Computed values

Rh3Li (space group Imm2), under biaxial strain of +1.6% in the (100) plane by RPBE => density of states within about 0.2 eV of the Fermi level 0.916 states/eV per atom, mean Fermi velocity 3.995 10⁵ m/s